First-principles data

* NbV3Ni4 in I4mm: PBEsol bulk modulus 218 GPa